compound; symmetry; system; functional; remark; calculated band gap [eV]
LaTlOSe₂; Aem2, No. 39; with the lattice vectors of LaInOSe₂; PBE0; -; 2.18
PtPd₆Ag; Fm3̄m, No. 225; with the lattice vectors of PtPd₆Cu; WC; -; 0.00
CuPS; Pnma, No. 62; -; HSE; doubtful; 0.53
CaMgScIn; F-43m; -; r²SCAN; -; 0.00
LiSb3O4Cl2; Amm2; +3% biaxial strain in the (100) plane, other dimensions held; r2SCAN+rVV10; -; 2.28
Ti₂ReB₂; P4/mbm, No. 127; -; HSE; -; 0.00
RbCO3; R-3c; -2.4% biaxial strain in the (11-20) plane; HSE; -; 0.00
Ba₅SrSSe₃Te₂; Cm, No. 8; -; GW (G0W0@HSE06); -; 2.94